Compound & Case & Method & Remark & Bader charge of the reacting Hf atom at the transition state [e] & Bader charge of the reacting Cl atom at the transition state [e] \\
\hline
amorphous HfO2 with 6.7 OH per nm² & reaction O-H* + HfCl4 → O-HfCl3* + HCl at a full inhibitor layer of 1,2,4-triazole (bound by triazole + OH* → C2H2N3* + H2O; 4.2 per nm²), less one molecule per cell,, 1.19 nm² cell & r2SCAN+rVV10 & an unconfirmed saddle; one patch of a glass that a learned potential made & 2.47 & -0.40 \\
bare Cu(111) & reaction HfCl4 → HfCl3* + Cl* at a full inhibitor layer of 1,3-diisopropylimidazol-2-ylidene (bound by IiPr → IiPr*; 1.3 per nm²), 1.48 nm² cell & r2SCAN+rVV10 & - & 2.17 & -0.62 \\